DFT results

compound, case, theory, remark, smallest-magnitude principal value of the ⁷⁵As hyperfine tensor [MHz], intermediate-magnitude principal value of the ⁷⁵As hyperfine tensor [MHz], arsenic-75 hyperfine tensor eigenvalue with the largest absolute value [MHz]
gallium arsenide (GaAs), "vacancy on the arsenic sublattice paired with carbon replacing arsenic (V_{As}–C_{As}), charge +1, spin 1/2, about Cs symmetry, nucleus: As with 4 Ga at 2.44 to 2.47 Å, 2.44 Å from the atom with the most spin", HSE, this charge is never the stable one; the isotropic part lacks core polarization; in a test radical the isotropic part was over 25% off the all-electron value, 9.86, 13.2, 54.1